* pristine tantalum (110) substrate, surface Ta atom (bonded to 10 Ta, and to Cl and Ti of the adsorbate; 0.1 Å above the adsorbate-free surface's top heavy atom; one of 2 alike) beside the adsorbed product of the step TiCl3* → TiCl2* + Cl* (earlier: TiCl4 dissociates at its bond to Cl), surface coverage 0.81 nm⁻²: PBEsol ΔSCF on r2SCAN+rVV10 geometries (remark: its lab check passed, but had no case like this; may be in another magnetic state; the product may have lower forms) Ta 4f7/2 binding energy (referenced to the Fermi level, calibrated to one measured line) 22.07 eV, Ta 4f7/2 chemical shift referenced to the substrate's own Ta 4f7/2 line 0.50 eV
* β-Si3N4(0001) (6.0 NH2/nm², 6.0 NH/nm²), Ta atom (in Cl4Ta; bonded to 4 Cl, and to N of the surface) of the adsorbed product of the step N-H* + TaCl5 → N-TaCl4* + HCl, surface coverage 0.67 nm⁻²: r2SCAN ΔSCF on r2SCAN+rVV10 geometries (remark: its lab check passed, but had no case like this; its calibration, in a metal, may not carry over; the product may have lower forms; less sure for a transition metal in a compound) Ta 4f7/2 core ionization energy (relative to the vacuum level of the surface with no adsorbate, calibrated using one experimental peak) 29.37 eV
* OH-terminated amorphous Ta2O5 (4.7 OH nm⁻²), Ta atom (in Cl3Ta; bonded to 3 Cl, and to 3 O of the surface) of the adsorbed product of the step O-H* + O-TaCl4* → (O)2TaCl3* + HCl (earlier: TaCl5 binds at O-H and loses Cl as HCl), surface coverage 0.79 nm⁻²: r2SCAN ΔSCF on r2SCAN+rVV10 geometries (remark: its lab check passed, but had no case like this; one small patch, and a learned potential made the glass; the surface is metastable, as it has a lower form; its calibration, in a metal, may not carry over; the product may have lower forms; less sure for a transition metal in a compound) Ta 4f7/2 core ionization energy (relative to the vacuum level of the surface with no adsorbate, calibrated using one experimental peak) 30.65 eV
* bare θ-TaN(0001), ending in Ta, surface Ta atom (bonded to H and 3 N; level with the adsorbate-free surface's top heavy atom) beside reacted EtOH (split into C2H5O (on Ta) and H (on Ta)), coverage 1.12 per nm²: RPBE ΔSCF on r2SCAN+rVV10 geometries (remark: its lab check passed, but had no case like this; the surface is metastable, as it has a lower form; its calibration, in a metal, may not carry over; other products may be lower) Ta 4f7/2 binding energy (referenced to the Fermi level, calibrated to one measured line) 22.55 eV
* surface-hydroxylated anatase TiO2(001) (4.7 OH_t/nm²), Ta atom (in C8H24N4Ta; bonded to 4 N, and to O of the surface) of the adsorbed product of the step O-H* + Ta(NMe2)5 → O-Ta(NMe2)4* + HNMe2, surface coverage 0.78 nm⁻²: PBEsol ΔSCF on r2SCAN+rVV10 geometries (remark: its lab check passed, but had no case like this; the real surface's full reconstruction is left out; its calibration, in a metal, may not carry over; the product may have lower forms; less sure for a transition metal in a compound) Ta 4f7/2 core ionization energy (relative to the vacuum level of the surface with no adsorbate, calibrated using one experimental peak) 29.96 eV
* clean GaN(10-10), Ta atom (bonded to 5 Cl, and to 2 N of the surface) of intact adsorbed TaCl5, surface coverage 1.01 nm⁻²: HSE06 ΔSCF on r2SCAN+rVV10 geometries (remark: its lab check passed, but had no case like this; partly dissociated, with a bond stretched by over 18%; its calibration, in a metal, may not carry over; less sure, as electrons probably drifted into a level that the hole pulls down; less sure for a transition metal in a compound) Ta 4f7/2 core ionization energy (relative to the vacuum level of the surface with no adsorbate, calibrated using one experimental peak) 31.38 eV